| Crystal | Symmetry | Case | Functional | Result |
|---|---|---|---|---|
| Fe$_3$RhSi$_4$ | R3, No. 146 | - | PET-OMat-S (machine-learned potential) | bulk elastic modulus 198 GPa |
| Ca$_2$V$_2$Ni$_{11}$Pd | I4/mmm, No. 139 | at 4 GPa | PET-OMAD-S (machine-learned potential) | V/N 12 Å^3/atom |
| SnSc6Te10 | R-3m | - | rVV10 | V/N 31 Å^3/atom |
| Sr2Pt3Ag4 | Fmmm | - | MACE-MPA-0 (machine-learned potential) | V/N 21 Å^3/atom |